With r2SCAN meta-GGA, we obtain for Mn at the Si position (Mn$_\text{Si}$) in 4H-silicon carbide (on the hexagonal site of Si, net spin 4 μB at charge -1 and 5 μB at charge -2) (remark: such energies were too low in their lab check) an E$_{em}$^vert (e⁻ capture, initial q = -1) of 0.32 eV, a vertical optical transition energy for electron ionization at q = -2 of 0.96 eV, a vertical optical emission energy, defect to valence band, charge -2 before capture of 1.65 eV and an E$_{abs}$ for hole photoemission to the valence band from q = -1 (vertical) of 2.29 eV.

Calculations on interstitial Rh in beta-Si3N4 (space group P63/m) (net spin 1 μB at charge +2 and 2 μB at charge +1) with r2SCAN meta-GGA (remark: such energies were too low in their lab check) yield an E$_{em}$^vert (e⁻ capture, initial q = +2) of 4.06 eV and an E$_{abs}$ for hole photoemission to the valence band from q = +2 (vertical) of 0.93 eV.

Calculations on a H interstitial adjacent to C at the O position (H$_\text{i}$–C$_\text{O}$) in baddeleyite-type hafnium oxide (on the O site with 3 Hf neighbours at a mean 2.08 Å, net spin 0 μB at charge +3 and 1 μB at charge +2, in a metastable form at charge +3) with HISS (remark: it has rearranged away from the named sites; one charge is never the lowest (negative U); the host also self-traps holes; such values missed their lab check) yield a vertical optical emission energy, defect to valence band, charge +2 before capture of 0.58 eV.

With DD-r2SCAN, we obtain for Ir on Si's site in alpha-quartz SiO2 (space group P3221) (net spin 2 μB at charge -1 and 1 μB at charge -2) (remark: such values missed their lab check) an E$_{em}$^vert (e⁻ capture, initial q = -1) of 1.12 eV, a vertical optical transition energy for electron ionization at q = -2 of 3.55 eV, a vertical optical emission energy, defect to valence band, charge -2 before capture of 7.03 eV and an E$_{abs}$ for hole photoemission to the valence band from q = -1 (vertical) of 9.46 eV.

Calculations on Co at the Zr position (Co$_\text{Zr}$) in monoclinic zirconia (space group P2$_{1}$/c) (net spin 5 μB at charge +2 and 4 μB at charge +1) with HSE06 hybrid DFT (remark: the same atoms are lower as another defect; the spin is unsure; such energies were too low in their lab check) yield an E$_{em}$^vert (e⁻ capture, initial q = +2) of 3.68 eV.

Calculations on Sr at the Ga position (Sr$_\text{Ga}$) in gallium nitride (net spin 2 μB at charge +1 and 1 μB at charge 0) with HISS (remark: such values missed their lab check) yield an E$_{em}$^vert (e⁻ capture, initial q = +1) of 2.66 eV and an E$_{abs}$ for hole photoemission to the valence band from q = +1 (vertical) of 1.39 eV.

With DD-r2SCAN, we obtain for S on Si's site next to Sn on Si's site in diamond cubic Si (space group Fd-3m) (net spin 1 μB at charge +1 and 0 μB at charge 0) (remark: such values missed their lab check) an E$_{em}$^vert (e⁻ capture, initial q = +1) of 0.21 eV, a vertical optical transition energy for electron ionization at q = 0 of 0.25 eV, a vertical optical emission energy, defect to valence band, charge 0 before capture of 0.90 eV and an E$_{abs}$ for hole photoemission to the valence band from q = +1 (vertical) of 0.94 eV.

With HISS, we obtain for a vacancy (Va$_\text{C}$) in diamond (carbon) (net spin 2 μB at charge 0 and 3 μB at charge -1, in a metastable form at charge 0) (remark: such values missed their lab check) an E$_{em}$^vert (e⁻ capture, initial q = 0) of 3.40 eV, a vertical optical transition energy for electron ionization at q = -1 of 3.63 eV, a vertical optical emission energy, defect to valence band, charge -1 before capture of 2.39 eV and an E$_{abs}$ for hole photoemission to the valence band from q = 0 (vertical) of 2.62 eV.

Calculations on a vacant Al site (Va$_\text{Al}$) in corundum (alumina) (net spin 3 μB at charge 0 and 2 μB at charge -1) with HISS (remark: the spin is unsure; such values missed their lab check) yield an E$_{em}$^vert (e⁻ capture, initial q = 0) of 5.88 eV, a vertical optical transition energy for electron ionization at q = -1 of 8.96 eV, a vertical optical emission energy, defect to valence band, charge -1 before capture of 0.49 eV and an E$_{abs}$ for hole photoemission to the valence band from q = 0 (vertical) of 3.57 eV.

Calculations on a vacant Al site adjacent to Be at the Al position (Va$_\text{Al}$–Be$_\text{Al}$) in aluminum nitride (net spin 2 μB at charge +2 and 1 μB at charge +1) with DD-r2SCAN (remark: the same atoms are lower as another defect; such values missed their lab check) yield an E$_{em}$^vert (e⁻ capture, initial q = +2) of 4.42 eV, a vertical optical transition energy for electron ionization at q = +1 of 6.06 eV, a vertical optical emission energy, defect to valence band, charge +1 before capture of 0.59 eV and an E$_{abs}$ for hole photoemission to the valence band from q = +2 (vertical) of 2.23 eV.

With HSE06 hybrid DFT, we obtain for Mo at the In position (Mo$_\text{In}$) in bixbyite indium oxide (space group Ia$\bar{3}$) (on the In site with 6 O neighbours at a mean 2.19 Å, net spin 0 μB at charge +3 and 1 μB at charge +2) (remark: such energies were too low in their lab check) an E$_{em}$^vert (e⁻ capture, initial q = +3) of 0.09 eV and a vertical optical transition energy for electron ionization at q = +2 of 1.88 eV.

Calculations on an O self-interstitial adjacent to a H interstitial (O$_\text{i}$–H$_\text{i}$) in IGZO (space group P2/m) (with its cations ordered, net spin 1 μB at charge 0 and 0 μB at charge -1) with HISS (remark: one charge is never the lowest (negative U); such values missed their lab check) yield an E$_{em}$^vert (e⁻ capture, initial q = 0) of 0.33 eV, a vertical optical transition energy for electron ionization at q = -1 of 3.55 eV, a vertical optical emission energy, defect to valence band, charge -1 before capture of 0.49 eV and an E$_{abs}$ for hole photoemission to the valence band from q = 0 (vertical) of 3.71 eV.

Calculations on Cu at the Hf position (Cu$_\text{Hf}$) in ordered Hf$_{0.5}$Zr$_{0.5}$O$_{2}$ (space group Pc) (net spin 3 μB at charge +2 and 4 μB at charge +1, in a metastable form at charge +1) with HSE06 hybrid DFT (remark: the same atoms are lower as another defect; one charge is never the lowest (negative U); such energies were too low in their lab check) yield an E$_{em}$^vert (e⁻ capture, initial q = +2) of 3.47 eV.

Calculations on a vacant N site (Va$_\text{N}$) in disilicon dinitride oxide (space group Cmc2$_{1}$) (net spin 1 μB at charge 0 and 0 μB at charge -1) with HSE06 hybrid DFT (remark: the same atoms are lower as another defect; such energies were too low in their lab check) yield an E$_{em}$^vert (e⁻ capture, initial q = 0) of 1.73 eV, a vertical optical transition energy for electron ionization at q = -1 of 4.23 eV, a vertical optical emission energy, defect to valence band, charge -1 before capture of 2.37 eV and an E$_{abs}$ for hole photoemission to the valence band from q = 0 (vertical) of 4.87 eV.

Calculations on a vacancy of Ge next to interstitial H in diamond-cubic Ge (space group Fd-3m) (net spin 0 μB at charge -1 and 1 μB at charge -2) with HSE06 hybrid DFT (remark: the spin is unsure; such energies were too low in their lab check) yield an E$_{em}$^vert (e⁻ capture, initial q = -1) of 0.31 eV, a vertical optical transition energy for electron ionization at q = -2 of 0.44 eV, a vertical optical emission energy, defect to valence band, charge -2 before capture of 0.35 eV and an E$_{abs}$ for hole photoemission to the valence band from q = -1 (vertical) of 0.48 eV.

With HISS, we obtain for a vacant Si site (Va$_\text{Si}$) in zircon-type hafnium silicate (net spin 2 μB at charge 0 and 1 μB at charge -1) (remark: the same atoms are lower as another defect; such values missed their lab check) an E$_{em}$^vert (e⁻ capture, initial q = 0) of 3.59 eV, a vertical optical transition energy for electron ionization at q = -1 of 6.90 eV, a vertical optical emission energy, defect to valence band, charge -1 before capture of 1.31 eV and an E$_{abs}$ for hole photoemission to the valence band from q = 0 (vertical) of 4.61 eV.